First-principles data

Fe2CrMn [Fm-3m]
functional: r²SCAN
remark: doubtful
net spin moment: 1.36 μB per atom